Task: estimate the DFT-r2SCAN result for TaThLa2O6Cl3 (Pm).
Answer: closest Ta–O contact distance 1.98 angstrom, closest Th–O contact distance 2.29 angstrom, closest La–O contact distance 2.41 angstrom, closest La–Cl contact distance 2.96 angstrom and closest Th–Cl contact distance 3.04 angstrom

Task: estimate the r²SCAN+rVV10 result for Eu2CsCl5 (I4/mcm).
Answer: closest Eu–Cl contact distance 2.85 angstrom and closest Cs–Cl contact distance 3.57 angstrom